DFT results

We ran DFT (r2SCAN) on Mo2Co2BeSi [Cmcm] and found that its ΔH_f is -0.32 eV per atom.
We ran r2SCAN+rVV10 on Ge3Si5 [P-3m1] and found that its ΔH_f is 0.03 eV per atom.
When BiHgF8 [P-1] is calculated with HSE06+D3, the ΔH_f is -1.50 eV per atom.
We ran DFT (r2SCAN) on Sc7O6N2 [P-1] and found that its ΔH_f is -3.16 eV per atom.
When 1T-VCl2 is calculated with r2SCAN+rVV10, the ΔH_f is -1.77 eV per atom. Measurements on VCl2 (P-3m1) find a formation enthalpy of -452 kJ/mol (298 K).
We ran DFT (PBEsol) on Cu2Sc2O5 [Pna21] and found that its ΔH_f is -2.23 eV per atom.
We ran DFT (r2SCAN) on InPO4 [Pmn2_1] and found that its ΔH_f is -2.22 eV per atom.
We ran DFT (r2SCAN) on BeSiAsP [Cc] and found that its ΔH_f is -0.37 eV per atom.
When CeZr2N4 [Pnma] is calculated with DFT (r2SCAN), the ΔH_f is -1.72 eV per atom.
When RbPa3O8 [R-3m] is calculated with r2SCAN+rVV10, the ΔH_f is -3.65 eV per atom.
When AgPd2Te6 [R-3] is calculated with r2SCAN+rVV10, the ΔH_f is -0.23 eV per atom.
We ran r2SCAN+rVV10 on ScTe [P6_3/mmc] and found that its ΔH_f is -1.32 eV per atom.
When Li4Fe3CrO8 [P-4m2] is calculated with r2SCAN+U, the ΔH_f is -2.05 eV per atom.
We ran DFT (r2SCAN) on NiPd3 [Pm-3m] and found that its ΔH_f is 0.03 eV per atom.
We ran DFT (r2SCAN) on Pt4Si [Cmmm] and found that its ΔH_f is -0.47 eV per atom.
We ran DFT (r2SCAN) on NaY11Zr3TcO24 [P1] and found that its ΔH_f is -3.55 eV per atom.
We ran DFT (r2SCAN) on Sc2AgZn [P4/mmm] and found that its ΔH_f is -0.34 eV per atom.
When Ti9Si12Se2S [Pmmn] is calculated with DFT (r2SCAN), the ΔH_f is -0.76 eV per atom.
We ran r2SCAN+U on MnTiO4 [P-42_1m] and found that its ΔH_f is -2.55 eV per atom.
We ran hybrid DFT (HSE06) on CuGaTeS [Cc] and found that its ΔH_f is -0.54 eV per atom.
We ran DFT (r2SCAN) on AlMo(PO4)3 [P2_1/c] and found that its ΔH_f is -2.43 eV per atom.
When La2Mn3O9 [C2/m] is calculated with DFT (r2SCAN), the ΔH_f is -2.63 eV per atom.
We ran DFT (r2SCAN) on Na3CdOF3 [P4/mmm] and found that its ΔH_f is -2.49 eV per atom.
When Al2IrO6 [P4_2/mnm] is calculated with DFT (r2SCAN), the ΔH_f is -2.13 eV per atom.
We ran DFT (r2SCAN) on GeRu3Te2 [P6_3/mmc] and found that its ΔH_f is -0.01 eV per atom.
We ran r2SCAN+rVV10 on MgIn2SeS3 [P4_1] and found that its ΔH_f is -1.01 eV per atom.
We ran hybrid DFT (HSE06) on Y3SbO6 [I2_13] and found that its ΔH_f is -3.03 eV per atom.
When 1T-TiTe2 is calculated with r2SCAN+rVV10, the ΔH_f is -0.83 eV per atom. As measured, it has a formation enthalpy of -50.9 kcal/mol, or -0.736 eV/atom.
We ran r2SCAN+rVV10 on UOTe [P4/nmm] and found that its ΔH_f is -2.42 eV per atom.
When K2La2Se3 [R-3m] is calculated with vdW-DF-cx, the ΔH_f is -1.61 eV per atom.
When Zn2BPN4 [Pc] is calculated with DFT (r2SCAN), the ΔH_f is -0.67 eV per atom.
When Fe14GaSi [P4/mmm] is calculated with DFT (r2SCAN), the ΔH_f is -0.04 eV per atom.